DFT results

Task: estimate the SevenNet-l3i5 (machine-learned potential) result for the (11-20) surface plane of MgCd3SSe3 (space group R3m) (8.5 Å film).
Answer: surface energy 0.33 J/m2

Task: estimate the rVV10 result for the (001) surface plane of rock-salt ZrN (9.1 Å film) (remark: doubtful: it includes the strain energy of another functional's geometry).
Answer: surface energy 1.69 J/m2

Task: estimate the MACE-MPA-0+D3(BJ) (machine-learned potential) result for the (110) surface plane of HfSiO4 (space group F-43m) (8.7 Å film).
Answer: surface energy 1.50 J/m2

Q: What does DFT-PBEsol give for the (11-20) surface of Hf4CN3 (space group R-3m) (8.0 Å film)?
A: The surface energy is 3.28 J/m2.